Simulation summary

1. HgAu2Se2 (C2/c): HSE formation energy from the elements -0.19 eV per atom